Computed values

## rhombohedral Pb2SSe (space group R-3m, No. 166), (11-20) facet, 8.6 Å thick film
GGA-PBEsol results
remark: doubtful: it includes the strain energy of another functional's geometry
surface energy: 0.45 J/m2

## monoclinic LiAgCO3 (space group P2_1, No. 4)
PBE+D3 results
remark: doubtful: it includes the strain energy of another functional's geometry
energy of mixing from Ag2CO3 and Li2CO3 in the P21/m structure: 20.58 meV/atom

## Sr (space group Im-3m), (001) surface, 11.7 Å film
r²SCAN results
surface energy: 0.38 J/m2

## Bi2O2Se (space group I4/mmm), (101) surface, 7.4 Å film
PBE+D3(BJ) results
remark: doubtful: it includes the strain energy of another functional's geometry
surface energy: 0.81 J/m2

## monoclinic W3S3TeSe2 (space group Cm, No. 8), 2D sheet, thickness 1 layer
HSE06@PBE results
remark: doubtful
ionization energy: 6.02 eV

## HfZrTi2O8 (space group I-4), neutral Zr interstitial, 24-atom cell
GGA-PBE results
largest shift of a host atom: 0.495 Å

## rhombohedral MgAl2O4 (space group R3m, No. 160), fluorine atom occupying an oxygen lattice site (site 2 of 4), site fraction 1/16
SevenNet-l3i5 (machine-learned potential) results
substitution energy: 2.27 eV

## hexagonal BN (space group P-6m2, No. 187), neutral missing nitrogen atom (site 2 of 2), supercell size: 36 atoms
r²SCAN results
net spin moment of the cell: 1 μB
largest spin moment on one atom: 0.045 μB